SrSn3Se4 (Pm) by r²SCAN+rVV10 shifted to the HSE06 gap => calculated energy difference ΔE (absorption onset minus band gap) 0.11 eV, absorption threshold for vertical transitions at α = 10 μm⁻¹ 1.68 eV, absorption coefficient at 589 nm from direct transitions 26 per μm, limiting efficiency of a 0.5-micrometre-thick solar cell based on the direct absorption spectrum 26.3 %